DFT results

PBEsol predicts that Ta9SnPb2 in C2/m, no. 12 has a mean distance from Sn to its 12 nearest neighbours of 2.979 Å and a mean distance from Pb to its 12 nearest neighbours of 2.999 Å.